Computed values

Q: What does r²SCAN give for Hf3MoRu2 (space group P4/mmm)?
A: The mean atomic volume is 17.3 Å³/atom.

Task: estimate the HSE result for Mg2BiAsP2 (space group P1).
Answer: volumetric mass density 4.458 g/cm3, mean nearest-neighbour distance 2.429 Å, lattice constant a 4.598 Å, b-axis length 6.093 Å, c 6.107 Å and avg. distance from P to its 2 NNs 2.334 Å

Q: What does MS1 give for monoclinic CsC₂O₂ (space group C2/m) (+1.2% uniaxial strain parallel to [010]) (remark: doubtful: it relaxed to a cell whose proportions differ from the given one's by over 8%)?
A: The E(ε) − E(0) is 0.086 meV atom⁻¹ and the σ_uniaxial (tensile > 0) is 0.267 GPa.

Task: estimate the r²SCAN result for A15 Cr₃Si.
Answer: calculated energy band gap 0.00 eV
In the lab, Cr3Si (Pm-3n) shows a band gap of 0 eV (A15, metallic, no gap).

Q: What does GGA-PBEsol give for rhombohedral MgSnO₃ (space group R32)?
A: The mean atomic volume is 11.3 Å³/atom.

Task: estimate the r2SCAN+SOC result for BaCaCdAg (space group Amm2).
Answer: density of electronic states g(E) within roughly 0.2 eV on either side of the Fermi level 0.740 states/eV per atom and ⟨vF⟩ 4.056 10⁵ m/s

Task: estimate the r2SCAN+D3(BJ) result for vulcanite CuTe (space group Pmmn).
Answer: maximum distance from Te to its first-shell neighbors 2.695 Å

Q: What does r²SCAN give for tetragonal Ba₂HfS₄ (space group I4/mmm) (under biaxial strain of -2.25% in the (001) plane) (remark: doubtful)?
A: The direction-averaged optical dielectric constant is 6.298 and the long-wavelength refractive index n∞ averaged over polarisation directions is 2.510.

Task: estimate the revTPSS result for Pb5SSe3Te (space group I4mm).
Answer: orientationally averaged effective hole mass (harmonic average) 0.361 m₀

Q: What does r2SCAN+rVV10 give for rhombohedral TiPdPtTe₃Se₃ (space group R3)?
A: The volumetric mass density is 7.235 g/cm3, the mean nearest-neighbour distance is 2.562 Å, the lattice constant a is 6.501 Å, the c is 18.23 Å, the avg. distance from Ti to its 3 NNs is 2.483 Å and the avg. distance from Pt to its 3 NNs is 2.569 Å.

Task: estimate the GGA-PBEsol result for Na2AlGaS4 (space group I-4).
Answer: elastic stiffness constant C13 31.84 GPa, elastic stiffness constant C33 29.97 GPa, elastic stiffness constant C44 22.02 GPa, Poisson's ratio from the Hill-averaged bulk and shear moduli 0.356, polycrystalline longitudinal sound velocity 4.507 km s⁻¹ and vt (polycrystal) 2.131 km s⁻¹

Task: estimate the r²SCAN result for L10 CrPt (space group P4/mmm).
Answer: net spin moment 0.00 μB/atom